formula; system; method; remark; nearest-neighbor distance of the projectile at t = 69.9 fs [Å]; nearest-neighbor distance of the projectile at t = 111.8 fs [Å]; nearest-neighbor distance of the projectile at t = 195.8 fs [Å]; nearest-neighbor distance of the projectile at t = 279.8 fs [Å]; nearest-neighbor distance of the projectile at t = 405.8 fs [Å]; nearest-neighbor distance of the projectile at t = 489.8 fs [Å]
initially bare Si(100), with buckled dimers (p(2×2)), after adding 10.2 Cl per nm²; one impact of a neutral 25 eV Xe atom, incident along the normal, aimed at a point 0.1 Å from the highest Si atom, on a line that passes 1.85 Å from Cl 1.0 Å above the top and 0.10 Å from Si at the top, slab at 0 K, depths below the host's highest atom, negative above it; r2SCAN molecular dynamics; one trajectory, not a mean; 2.24; 2.86; 3.14; 3.06; 3.58; 4.28